{"compound": "gaseous S(O)H2", "system": "name: dihydridooxosulfur", "method": "G0W0@ωB97X-D3(BJ)//ωB97X-D3(BJ)", "remark": "not checked against measurements", "binding energy of occupied level 6, counted from the highest, with levels of like energy grouped [eV]": 23.4, "binding energy of occupied level 7, counted from the highest, with levels of like energy grouped [eV]": 31.8}
{"compound": "gaseous BF(OH2)", "system": "name: aquafluoroboron", "method": "G0W0@ωB97X-D3(BJ)//ωB97X-D3(BJ)", "remark": "not checked against measurements", "binding energy of occupied level 6, counted from the highest, with levels of like energy grouped [eV]": 20.9, "binding energy of occupied level 7, counted from the highest, with levels of like energy grouped [eV]": 32.5, "binding energy of occupied level 8, counted from the highest, with levels of like energy grouped [eV]": 39.9}
{"compound": "gaseous PO2H", "system": "name: hydridodioxophosphorus", "method": "G0W0@ωB97X-D3(BJ)//ωB97X-D3(BJ)", "remark": "not checked against measurements", "binding energy of occupied level 6, counted from the highest, with levels of like energy grouped [eV]": 20.2, "binding energy of occupied level 7, counted from the highest, with levels of like energy grouped [eV]": 31.4, "binding energy of occupied level 8, counted from the highest, with levels of like energy grouped [eV]": 32.8}